r2SCAN meta-GGA run on ordered Hf0.5Zr0.5O2 (space group P-1, triclinic), Ti_{i}, ordered alloy (remark: the spin is unsure; a lower state may be missing) finished: local moment on the Ti atom (charge -1, in its PAW sphere) = 0.36 μB